Computed values

## first transition state in the aqueous cleavage of the Si-Si bond of SiH3-SiH3 (a cluster model of silicon) by F⁻, 6 further explicit waters, etchant at 1 mol/L, associative path; at this point: Si-F forms
ωB97M-V/SMD//B3LYP-D4 results
Wiberg bond index (WBI) for the Si-Si bond to the departing group: 1
IAO-derived charge of the silicon center: 0.46 e
intrinsic atomic orbital (IAO) charge of the departing silicon: 0.38 e
Wiberg bond index of the forming Si–F bond: 0.12

## the second transition state in the aqueous cleavage of the Si-Si bond of SiH(OH)2-SiH3 (a cluster model of silicon) by NH2O⁻, 3 further explicit waters, etchant at 1 mol/L, associative path; at this point: Si-Si breaks
ωB97M-V/SMD//B3LYP-D4 results
Wiberg bond index (WBI) for the Si-Si bond to the departing group: 0.32
IAO-derived charge of the silicon center: 1.54 e
intrinsic atomic orbital (IAO) charge of the departing silicon: -0.22 e

## first intermediate in the aqueous cleavage of the Si-Si bond of SiF3-SiH2CH3 (a cluster model of carbon-doped silicon) by HF2⁻, 3 further explicit waters, etchant at 1 mol/L, associative path; at this point: adduct
ωB97M-V/SMD//B3LYP-D4 results
Wiberg bond index (WBI) for the Si-Si bond to the departing group: 0.89
IAO-derived charge of the silicon center: 1.67 e
intrinsic atomic orbital (IAO) charge of the departing silicon: 0.51 e

## first transition state in the aqueous oxidation of the Si-Si bond of Si(OH)3-Si(OH)3 (a cluster model of silicon) by H2O2, 3 further explicit waters, etchant at 1 mol/L, multistep oxidation; at this point: Si-O forms and H transfer
ωB97M-V/SMD//B3LYP-D4 results
Wiberg bond index (WBI) for the Si-Si bond to the departing group: 0.80
IAO-derived charge of the silicon center: 1.42 e
intrinsic atomic orbital (IAO) charge of the departing silicon: 1.43 e
Wiberg bond index of the forming Si–O bond: 0.32

## first intermediate in the aqueous cleavage of the Si-Si bond of SiF3-Si(SiH3)(GeH3)2 (a cluster model of SiGe) by HF2⁻, 3 further explicit waters, etchant at 1 mol/L, associative path; at this point: adduct
ωB97M-V/SMD//B3LYP-D4 results
Wiberg bond index (WBI) for the Si-Si bond to the departing group: 0.86
IAO-derived charge of the silicon center: 1.72 e
intrinsic atomic orbital (IAO) charge of the departing silicon: -0.20 e

## the first transition state in the aqueous oxidation of the Si-Si bond of Si(NH2)3-SiH3 (a cluster model of silicon-rich nitride) by HO2⁻, 3 further explicit waters, etchant at 1 mol/L, multistep oxidation; at this point: Si-O forms
ωB97M-V/SMD//B3LYP-D4 results
Wiberg bond index (WBI) for the Si-Si bond to the departing group: 0.89
IAO-derived charge of the silicon center: 1.37 e
intrinsic atomic orbital (IAO) charge of the departing silicon: 0.29 e
Wiberg bond index of the forming Si–O bond: 0.18

## first intermediate in the aqueous oxidation of the Si-Si bond of Si(SiH3)F2-SiH3 (a cluster model of silicon) by HO2⁻, no further explicit waters, etchant at 1 mol/L, multistep oxidation; at this point: adduct
ωB97M-V/SMD//B3LYP-D4 results
Wiberg bond index (WBI) for the Si-Si bond to the departing group: 0.93
IAO-derived charge of the silicon center: 1.16 e
intrinsic atomic orbital (IAO) charge of the departing silicon: 0.34 e
WBI(Si–O, new bond): 0.29

## first intermediate in the aqueous cleavage of the Si-Si bond of Si(NH2)3-SiH3 (a cluster model of silicon-rich nitride) by water, 3 further explicit waters, in pure water, associative path; at this point: adduct
ωB97M-V/SMD//B3LYP-D4 results
Wiberg bond index (WBI) for the Si-Si bond to the departing group: 0.88
IAO-derived charge of the silicon center: 1.40 e
intrinsic atomic orbital (IAO) charge of the departing silicon: 0.27 e
WBI(Si–O, new bond): 0.57